Computed values

low-density amorphous InGaZnO4 (5.24 g/cm³), O atom (bonded to 1 In, 1 Ga and 1 Zn at 1.85 to 2.21 Å), pristine structure from quench run 6 by HSE06 on r²SCAN geometries (remark: such values missed their lab check; a learned potential made the glass) => C_Q(¹⁷O) 5.07 MHz